Calculated properties

r²SCAN+rVV10 run on tetragonal TaO₂ (100)/fcc Cu (110) junction, coincidence cell 2 finished: work of separation = 1.24 J/m², shortest distance across = 1.91 Å, contact potential = 0.00969 eV
r²SCAN+rVV10 run on Fm-3m Al(100) on P21/c ZrO2(110), fit 2 finished: shortest distance across = 1.81 Å, interface dipole = 1.68 eV
r²SCAN+rVV10 run on Nb(110) on N-ended Ti3AlN(001) (antiperovskite structure) finished: work of separation = 3.54 J/m², work of adhesion (at most twice the metal's surface energy) = 3.54 J/m², contact angle = 64.7 degrees, spacing = 2.13 Å
r²SCAN+rVV10 with HSE06 band edges run on Mo₀.₅W₀.₅Se₂/WSeTe heterobilayer finished: electron barrier from the lower sheet into the upper = -0.452 eV